VSn in Cmmm by r²SCAN → lattice constant a 5.435 angstrom, lattice constant b 9.416 angstrom, lattice parameter c 4.621 angstrom, D_calc 7.147 g/cm3, average distance from each atom to its closest neighbor 2.743 angstrom, average nearest-neighbor distance around V (CN = 10) 2.748 angstrom
TiIrAl2 in Cmmm by r²SCAN → lattice constant a 4.119 angstrom, lattice constant b 4.116 angstrom, lattice parameter c 7.011 angstrom, D_calc 8.215 g/cm3, average distance from each atom to its closest neighbor 2.641 angstrom, average nearest-neighbor distance around Ir (CN = 8) 2.576 angstrom